PBEsol (partly with r2SCAN force constants) + T-matrix and Boltzmann transport gives Rh substituting for In in rhombohedral GaInZnO4 (space group R3m) (ordered structural model, uncharged defect, orientation-averaged) (remark: the same calculation in r2SCAN missed its lab check; the real, disordered material conducts heat much less well) a threshold defect concentration (lowering the lattice thermal conductivity at 300 K by 10%) of 2.2e+20 cm⁻³. r2SCAN on HSE06 geometries predicts that Ga on Si's site next to Ga on Si's site in alpha-quartz SiO2 (space group P3221) (charge -1, spin 1/2, about C1 symmetry) has a net spin on all the Ga atoms of -0.01 electrons, a net spin on all the O atoms of 1.01 electrons and a net spin on all the Si atoms of 0.00 electrons. r2SCAN+rVV10//rev-vdW-DF2 gives the reaction SiF3N(CH3)2* → N(CH3)2* + SiF3* on Si/Ti-terminated Ti5Si3(0001) (remark: not checked against measurements; run without spin, with rev-vdW-DF2's change with spin added; the program warned about an electronic state) a reaction energy (each species adsorbed separately) of -0.61 eV. HSE06 on r2SCAN geometries gives a Zn atom (bonded to 4 O; 2.77 Å from the defect) at interstitial H (charge -1; as a hydroxyl; nearest metals Ga at 2.4 Å, Ga at 2.7 Å, Ga at 2.7 Å, In at 2.7 Å and In at 2.8 Å) in amorphous 1:3:2 indium-gallium-zinc oxide (remark: such values missed their lab check; a learned potential made the glass; metals trap two of the electrons, and in HSE06 such forms are almost never as stable as charge +1) a quadrupole coupling C_Q of ⁶⁷Zn of 17.1 MHz.